r²SCAN predicts that rhombohedral In2Ti2Al3Sb7 (R3m, no. 160) has a magnetic moment of 0.16 μ_B/atom. HSE predicts that γ-MnS (P6_3mc, no. 186) (1.5 GPa) (remark: not the ground state) has a magnetic moment of 2.50 μ_B/atom. HSE gives monoclinic BaLaFeTaO6 (Cm, no. 8) (same cell size and shape as BaLaFeBiO6) a magnetic moment of 0.40 μ_B/atom. SCAN+rVV10 gives orthorhombic Fe5Ge (Cmmm, no. 65) a magnetic moment of 2.16 μ_B/atom. r²SCAN predicts that tetragonal Fe2CrCSn (P4/mmm, no. 123) (biaxial ε_∥ = +2%, (001) plane) has a magnetic moment of 1.36 μ_B/atom. HSE predicts that monoclinic RbTiSe2 (C2/c, no. 15) has a magnetic moment of 0.25 μ_B/atom. MVS gives orthorhombic VFeCoRh (Pmmm, no. 47) (remark: doubtful) a magnetic moment of 0.68 μ_B/atom. DFT-LDA predicts that B20 CrGe (P213) (-1.5% uniaxial strain along [111]) has a magnetic moment of 0.40 μ_B/atom. r²SCAN gives cubic CmO2 (Fm-3m, no. 225) (biaxial ε_∥ = -1.5%, (111) plane) a magnetic moment of 2.00 μ_B/atom. GGA-PBEsol gives tetragonal ZrMnPt2 (I-4m2, no. 119) (spin spiral, turn angle 120°) a magnetic moment of 0.00 μ_B/atom. SCAN predicts that trigonal WVSTe3 (P3m1, no. 156) has a magnetic moment of 0.16 μ_B/atom. r²SCAN predicts that tetragonal MnFeZrGe2 (I-4m2, no. 119) (biaxial ε_∥ = +2%, (110) plane) has a magnetic moment of 1.05 μ_B/atom.